compound, space group, system, method, result
Mg2HgTe3, "Fdd2, orthorhombic", -, r2SCAN, density ρ 5.10 g cm⁻³; energy above the lowest-energy combination of other phases 11 meV per atom; E_coh 2.55 eV atom⁻¹
Mg2ZnO3, "P-3m1, trigonal", "temperature: 300, mass of: Zn, mass: 24.3", "Boltzmann equation in r²SCAN, with Zn's mass set to 24.3", "share of κ_lat due to interband phonon tunnelling at room temperature (r2SCAN, Boltzmann equation, mass substitution on one element) 2.87 %; four-phonon contribution to the total scattering rate of heat-carrying phonons at room temperature with one element's mass modified (BTE, r2SCAN) 11.8 %; phonon mean free path at 50% cumulative lattice thermal conductivity at room temperature (BTE, r2SCAN, one element's mass changed) 20.5 nm; a-axis lattice thermal conductivity κ_lat at room temperature with mass substitution on one element (r2SCAN, phonon BTE) 25.34 W/(m K); b-axis lattice thermal conductivity at room temperature (BTE, r2SCAN) with the atomic mass of one element changed 25.34 W/(m K); lattice thermal conductivity along the c axis at room temperature (BTE, r2SCAN, one element's mass modified) 20.92 W/(m K)"